DFT results

When SrAg₄Si₂ [Cmmm] is calculated with phonons alone in r²SCAN, at 300 K, the mean free path of electrons at 300 K in r2SCAN, with any correction for spin-orbit coupling is 9.6 nm and the phonon-limited resistivity at 300 K is 14.47 μΩ cm.
We ran phonons alone in r²SCAN, at 300 K on Y2MgGa2 [P4/mbm] and found that its mean free path of electrons at 300 K in r2SCAN, with any correction for spin-orbit coupling is 4.7 nm and its phonon-limited resistivity at 300 K is 46.62 μΩ cm.
When La4As3S [Cmmm] is calculated with phonons alone in r²SCAN, at 300 K, the mean free path of electrons at 300 K in r2SCAN, with any correction for spin-orbit coupling is 12.6 nm and the phonon-limited resistivity at 300 K in r2SCAN, with any correction for spin-orbit coupling is 24.52 μΩ cm.
We ran phonons alone in r²SCAN, at 300 K on MgTi₄N₅ [I4/m] and found that its mean free path of electrons at 300 K in r2SCAN, with any correction for spin-orbit coupling is 5.2 nm and its phonon-limited resistivity at 300 K is 24.20 μΩ cm.